wurtzite-type AlN doped with titanium on 8.33% of the cation sites and carbon on 8.33% of the anion sites (no applied stress, one SQS realization with cell contents Al44Ti4C4N44) was studied in r2SCAN+rVV10, where its average Born effective charge of C perpendicular to the c axis equals -2.51 e and its mean transverse (Born) effective charge Z*T of C for displacement and polarization along c equals -3.19 e.